[rev-vdW-DF2] dissociation of adsorbed CH3N into adsorbed CH2N and H on Ru(10-11): C-H bond length in the transition state (breaking bond) = 1.53 Å, TS imaginary mode frequency with a frozen slab (absolute value) = 814 cm^-1, q_Bader(ads) at the TS = -0.59 e, E_ZPE(TS) − E_ZPE(IS) = -0.15 eV